Crystal & Space group & Functional & Theoretical band gap [eV] \\
\hline
tetragonal Ti2RuNi2Al5 & P4/mmm & SOGGA & 0.00 \\